Relaxed structures from a DFT study of NiCp2 adsorbed on bare Si(100), with buckled dimers (p(2×2))

They can include metastable forms and reference structures, such as a clean host or a free molecule. Learned potentials proposed many of the starting structures, and made any amorphous part.

A slab (C10H26NiSi56), relaxed in r2SCAN+rVV10 with the first 32 atoms held:
93
Lattice="10.8715 0 0 0 10.8715 0 0 0 30" pbc="T T F"
H 0.814 0.797 5.007
H 6.227 0.815 5
H 1.92 1.904 5.007
H 7.338 1.927 5
H 3.515 3.532 5.007
H 8.969 3.509 5
H 4.622 4.638 5.007
H 10.08 4.62 5
H 6.25 6.233 5.007
H 0.791 6.251 5
H 7.356 7.339 5.007
H 1.903 7.362 5
H 3.533 8.945 5
H 8.951 8.968 5.007
H 4.644 10.056 5
H 10.057 10.074 5.007
Si 0 0 5.929
Si 5.436 0 5.929
Si 2.718 2.718 5.929
Si 8.154 2.718 5.929
Si 0 5.436 5.929
Si 5.436 5.436 5.929
Si 2.718 8.154 5.929
Si 8.154 8.154 5.929
Si 4.077 1.359 7.287
Si 9.513 1.359 7.287
Si 1.359 4.077 7.287
Si 6.795 4.077 7.287
Si 4.077 6.795 7.287
Si 9.513 6.795 7.287
Si 1.359 9.513 7.287
Si 6.795 9.513 7.287
Si 8.13 0.016 8.634
Si 10.837 2.762 8.632
Si 8.173 5.412 8.649
Si 2.709 5.452 8.646
Si 0.032 8.117 8.645
Si 5.407 8.177 8.639
Si 2.728 10.862 8.643
Si 5.462 2.706 8.661
Si 1.35 1.398 9.901
Si 6.78 6.79 9.92
Si 9.515 9.511 9.9
Si 4.084 4.094 9.958
Si 6.813 1.354 10.08
Si 9.521 4.09 10.095
Si 1.366 6.766 10.086
Si 4.065 9.509 10.065
Si 10.851 0.028 11.197
Si 2.697 2.746 11.25
Si 8.191 8.107 11.214
Si 5.448 5.466 11.307
Si 5.427 10.869 11.45
Si 8.197 2.686 11.484
Si 0.043 5.397 11.521
Si 2.691 8.171 11.466
Si 3.968 1.397 12.689
Si 6.768 4.101 12.732
Si 9.541 6.907 12.727
Si 6.86 9.417 12.682
Si 1.223 9.61 12.655
Si 9.715 1.395 12.789
Si 1.378 3.892 12.818
Si 4.068 6.751 12.794
Si 8.929 10.185 13.438
Si 4.928 3.18 13.831
H 4.11 9.581 13.766
Si 2.115 0.551 13.887
Si 3.229 4.864 13.92
Si 7.768 5.885 13.86
Si 6.085 7.527 13.859
Si 10.482 8.604 14.088
Si 0.448 2.273 14.319
C 3.98 9.682 14.835
Ni 4.379 7.686 15.227
C 2.744 10.324 15.396
H 1.858 9.683 15.509
H 6.09 9.92 15.469
C 5.037 9.998 15.7
C 3.171 5.387 15.769
H 1.373 6.809 15.776
C 2.394 6.63 16.09
H 5.414 5.155 16.169
C 4.543 5.793 16.247
H 2.781 4.518 16.332
C 3.187 0.039 16.663
C 4.521 10.694 16.844
C 3.112 7.447 16.935
C 4.455 6.923 17.071
H 2.518 0.532 17.356
H 2.757 8.36 17.392
H 5.116 0.157 17.683
H 5.225 7.315 17.719

A slab (C10H26NiSi56), relaxed in r2SCAN+rVV10 with the first 32 atoms held:
93
Lattice="10.8715 0 0 0 10.8715 0 0 0 30" pbc="T T F"
H 0.814 0.797 5.007
H 6.227 0.815 5
H 1.92 1.904 5.007
H 7.338 1.927 5
H 3.515 3.532 5.007
H 8.969 3.509 5
H 4.622 4.638 5.007
H 10.08 4.62 5
H 6.25 6.233 5.007
H 0.791 6.251 5
H 7.356 7.339 5.007
H 1.903 7.362 5
H 3.533 8.945 5
H 8.951 8.968 5.007
H 4.644 10.056 5
H 10.057 10.074 5.007
Si 0 0 5.929
Si 5.436 0 5.929
Si 2.718 2.718 5.929
Si 8.154 2.718 5.929
Si 0 5.436 5.929
Si 5.436 5.436 5.929
Si 2.718 8.154 5.929
Si 8.154 8.154 5.929
Si 4.077 1.359 7.287
Si 9.513 1.359 7.287
Si 1.359 4.077 7.287
Si 6.795 4.077 7.287
Si 4.077 6.795 7.287
Si 9.513 6.795 7.287
Si 1.359 9.513 7.287
Si 6.795 9.513 7.287
Si 8.145 0.011 8.644
Si 5.478 2.679 8.639
Si 10.831 2.76 8.642
Si 8.159 5.426 8.649
Si 2.703 5.454 8.642
Si 0.05 8.107 8.639
Si 5.396 8.188 8.647
Si 2.729 10.858 8.645
Si 1.342 1.378 9.906
Si 4.095 4.065 9.894
Si 6.76 6.796 9.928
Si 9.539 9.488 9.895
Si 6.814 1.345 10.09
Si 9.5 4.102 10.092
Si 1.379 6.78 10.106
Si 4.054 9.522 10.093
Si 2.698 2.749 11.207
Si 8.161 8.148 11.22
Si 10.87 10.87 11.231
Si 5.39 5.444 11.26
Si 5.434 -0.001 11.482
Si 8.162 2.72 11.491
Si 0 5.435 11.51
Si 2.723 8.156 11.519
Si 4.042 1.495 12.705
Si 1.4 3.955 12.74
Si 6.687 4.105 12.744
Si 6.808 9.375 12.733
Si 9.657 1.363 12.759
Si 4.171 6.755 12.794
Si 9.525 6.956 12.764
Si 1.208 9.512 12.771
Si 1.984 0.717 13.477
Si 7.457 6.174 13.486
Si 8.861 10.173 13.495
Si 3.19 4.923 13.929
Si 4.884 3.275 14.037
Si 0.438 2.308 14.179
Si 5.877 7.727 14.157
Si 10.433 8.6 14.232
H 6.648 1.149 14.435
C 6.361 1.29 15.467
H 4.632 10.746 15.696
C 2.889 4.979 15.84
H 1.816 5.16 15.988
H 3.741 7.063 16.132
C 5.32 0.572 16.15
Ni 5.102 2.73 16.172
H 7.955 2.682 16.226
C 7.088 2.071 16.428
C 3.757 6.027 16.441
C 3.312 3.708 16.56
H 2.598 2.904 16.695
C 4.599 5.488 17.346
C 5.348 0.978 17.488
C 4.307 4.072 17.496
C 6.436 1.905 17.659
H 5.363 6.02 17.897
H 4.664 0.664 18.262
H 4.497 3.546 18.422
H 6.702 2.394 18.584
